crystal  symmetry  system  functional  remark  distance between the Si-Si neighbours that the load stretches most (at 21% shear strain) [Å]  distance between the Si-Si neighbours that the load stretches most (at 21.4% shear strain) [Å]  distance between the Si-Si neighbours that the load stretches most (at 21.8% shear strain) [Å]  distance between the Si-Si neighbours that the load stretches most (at 22.5% shear strain) [Å]  distance between the Si-Si neighbours that the load stretches most (at 23.5% shear strain) [Å]  distance between the Si-Si neighbours that the load stretches most (at 24.5% shear strain) [Å]
Si  Fd3̄m, No. 227  ordered Ti-for-Si substitution (1 per 16 Si sites), neutral Si₁₅Ti supercell, space group F4̄3m, (111)[112̄] shear, all other stress components relaxed  DFT-r2SCAN  the structure may change to another form before the highest stress  2.436  2.447  2.450  2.452  2.462  2.472